DFT results

Formula, Case, Theory, Remark, Energy relative to AbBcA BaCcB stacking [meV per unit cell], Interlayer spacing between the facing atomic planes [Å], Electrostatic potential step (vacuum above minus below) [mV]
a bilayer of α-In2Se3 (fourfold side up) on α-In2Se3 (fourfold side down) with its upper layer shifted 1/6 of the cell's long diagonal from AbBcA AcBbA stacking, "sites lettered from the bottom, anions in capitals, AbBcA BaCcB is at 1/3", r²SCAN+rVV10, "not checked against measurements; a layer's own planes slip at some shifts, so it may keep its form only by symmetry", 57.66, 3.400, 11.0